DFT results

Within transition-state theory on r2SCAN+rVV10, tricarbonyl(cycloheptatriene)molybdenum adsorbed on a full inhibitor layer of 3-hexyne (bound by hexyne → C6H9* + ½ H2; 2.8 per nm²), less one molecule per cell, on clean (100)-oriented TiN surface (1.78 nm² cell, gas at 10 Pa) (remark: not checked against measurements; its electronic state is in doubt; with estimated vibrations) is found to have a common logarithm of the fraction of sites occupied by the intact molecule at equilibrium at 250 °C, disregarding reactions of -3.2.

Within transition-state theory on rev-vdW-DF2//r2SCAN+rVV10, the reaction [C6H6N]H* + Ru(EtCp)2 → [C6H6N]Ru(EtCp)* + EtCpH (Ru(EtCp)2 = bis(ethylcyclopentadienyl)ruthenium) at a full inhibitor layer of aniline (bound by aniline → aniline*; 3.3 per nm²), less one molecule per cell, on a-HfO₂ with 6.7 F/nm² (1.19 nm² cell, gas at 10 Pa) (remark: not checked against measurements; an unconfirmed saddle; one patch of a glass that a learned potential made; other bonds change too; the slab has a lower form; with estimated vibrations) is found to have a log10(net TOF / s⁻¹) at 150 °C, without competing reactions of -25.7, a log10(net TOF / s⁻¹) at 250 °C, without competing reactions of -21.0 and a log10(net TOF / s⁻¹) at 350 °C, without competing reactions of -17.8.

Bis(ethylcyclopentadienyl)ruthenium adsorbed on a full inhibitor layer of octylphosphonic acid (bound by OctPO3H2 + OH* → PC8H18O3* + H2O; 4.1 per nm²), less one molecule per cell, on a-SiO₂ with a surface OH coverage of 4.1 per nm² (1.45 nm² cell) was studied in transition-state theory on rev-vdW-DF2//r2SCAN+rVV10 (remark: not checked against measurements; one patch of a glass that a learned potential made; the reference layer relaxed to a lower form; the slab has a lower form; with estimated vibrations), where its Arrhenius activation energy of molecular desorption at 250 °C equals 0.58 eV, its log10 of the molecular desorption rate constant in s⁻¹ at 150 °C equals 11.3 and its log10 of the molecular desorption rate constant in s⁻¹ at 250 °C equals 12.7.

Within transition-state theory on r2SCAN+rVV10, MoCl5 adsorbed on a full inhibitor layer of (dimethylamino)dimethyl(3,3,3-trifluoropropyl)silane (bound by SiMe2(C2H4CF3)(NMe2) → SiC6H13NF3* + CH3*; 1.3 per nm²), less one molecule per cell, on clean W(110) (1.48 nm² cell) (remark: not checked against measurements; with estimated vibrations) is found to have an Arrhenius activation energy of molecular desorption at 400 °C of 6.33 eV, a log10 of the pre-exponential factor for molecular desorption in s⁻¹ at 400 °C of 18.7, a log10 of the molecular desorption rate constant in s⁻¹ at 250 °C of -42.3, a log10 of the molecular desorption rate constant in s⁻¹ at 400 °C of -28.7 and a log10 of the molecular desorption rate constant in s⁻¹ at 550 °C of -20.1.